formula, functional, remark, Ea for hopping along the fast-diffusion direction [eV]
single adatom of Co on Mo(110) with one quarter of its top-layer sites taken by Ti, RPBE, not checked against measurements; functionals disagree on its spin; the added element's arrangement is assumed, 0.633